Calculated properties

With r²SCAN molecular dynamics, we obtain for the Si knock-on in silicon in No. 227 (PKA bonded to 4 Si, 144-atom supercell, T = 0 K, recoil about 3° off [100] and 52° from the direction to a bonded neighbor, impact parameter 1.9 Å with the Si atom 1.4 Å ahead, single trajectory at a PKA energy of 15.7 eV) a ΔE_pot at 3.26 fs (relative to the pristine crystal) of 0.76 eV, a ΔE_pot at 5.51 fs (relative to the pristine crystal) of 1.95 eV, a ΔE_pot at 7.86 fs (relative to the pristine crystal) of 3.36 eV, a ΔE_pot at 11.67 fs (relative to the pristine crystal) of 5.13 eV, a ΔE_pot at 17.34 fs (relative to the pristine crystal) of 6.03 eV and a ΔE_pot at 24.99 fs (relative to the pristine crystal) of 6.37 eV.